DFT results

According to r2SCAN, Mg2AgAuO4 (space group Cmmm) has a formation energy per atom of -1.53 eV/atom.

At the r2SCAN+SOC level, the (11-20) surface plane of AsPtSr (space group P-6m2, no. 187) (t<sub>film</sub> = 10.6 Å) (remark: doubtful: it includes the strain energy of another functional's geometry) shows a surface energy σ of 0.97 J m-2.

At the HSE06 level, chalcopyrite As<sub>2</sub>MgSn (space group I-42d, no. 122) shows a bulk elastic modulus of 54 GPa.

At the LDA level, a neutral vacancy on the N sublattice in As<sub>2</sub>Ga<sub>3</sub>N (space group Pmm2, no. 25) (vs. pure elements, 24 atoms/cell) (remark: doubtful: it includes the strain energy of another functional's geometry) shows a ΔE<sub>f</sub> of 1.69 eV.

According to r2SCAN, Ga substituting for Sn (next to 2 Ag, 1 Au and 3 Pd) in AgAu<sub>2</sub>Pd<sub>3</sub>Sn<sub>6</sub> (space group C2/m, no. 12) (1 out of 18) has an a-axis length of 13.38 Å, a lattice constant b of 4.168 Å, a lattice constant c of 9.148 Å, an average nearest-neighbor distance at the 6-coordinate dopant site of 2.672 Å and a volumetric strain based on volume per atom of -1.005 %.

According to rVV10, a sheet of HfP2O6F2 (space group P-3m1) (2 layers) has a cleavage energy of 0.30 J m-2.

At the r2SCAN+D3(BJ) level, a sheet of Re2SeTe3 (space group P-1) (2 layers) shows a cleavage energy of 0.43 J m-2.

At the r2SCAN+SOC level, La3PSe2 (space group Immm) shows a calculated energy gap of 0.00 eV.

At the HSE06 level, the (110) surface plane of AuNiSr<sub>3</sub> (space group C2/m, no. 12) (t<sub>film</sub> = 12.0 Å) shows a DOS within ~0.2 eV of E<sub>F</sub> of 0.635 states/eV per atom.

At the HSE06 level, the (100) surface plane of AlAs<sub>3</sub>BGa (space group Imm2, no. 44) (t<sub>film</sub> = 11.3 Å) shows a calculated direct band gap of 1.293 eV.

According to r2SCAN, the (110) surface of MnAgZn (space group P4/nmm) (3.9 Å film) has a DOS within ~0.2 eV of E<sub>F</sub> of 0.829 states/eV per atom.

According to PBEsol, Ir<sub>2</sub>SSb<sub>2</sub>Te (space group P2<sub>1</sub>, no. 4) has a cell volume per atom of 20.2 Å³/atom.

At the HSEsol level, the (11-20) surface plane of Ca<sub>4</sub>MgTe<sub>5</sub> (space group R-3m, no. 166) (t<sub>film</sub> = 8.8 Å) shows an ionization energy of 4.98 eV.

At the r2SCAN level, a neutral vacancy on the Ra sublattice in FeO<sub>6</sub>Ra<sub>2</sub>Ta (space group Fm-3m, no. 225) (40-atom supercell) (remark: not the ground state) shows a mean outward NN displacement Δr around the defect of 0.009 Å and a maximum atomic displacement in the host lattice of 0.297 Å.

According to PBEsol, RuCo2Ni3Al6 (space group Pmm2) has a calculated energy gap of 0.00 eV.

According to PBEsol, the (010) surface plane of FeGaPt<sub>3</sub> (space group C2/c, no. 15) (t<sub>film</sub> = 14.5 Å) has a surface energy σ of 2.18 J m-2.